DFT results

Compound & Case & Theory & Remark & Vertical charge transition level (charge 0 to -1) above the valence-band maximum of 4H-SiC [eV] & Lattice relaxation energy following the vertical 0 → -1 transition [eV] & Vertical charge transition level (charge -1 to 0) above the valence-band maximum of 4H-SiC [eV] & Lattice relaxation energy following the vertical -1 → 0 transition [eV] & ΔQ (0/-1) [amu^½ Å] \\
\hline
V-for-Si substitution in the near-interface region of SiO$_2$ on polar-oriented 4H-SiC & within the 4H-SiC layer, 1.3 Å from its C-polar (000-1) face adjoining SiO$_2$ at interface 2, site bonded to 4 C & HSE06 & one site in one model & 2.62 & 0.45 & 1.72 & 0.45 & 0.9 \\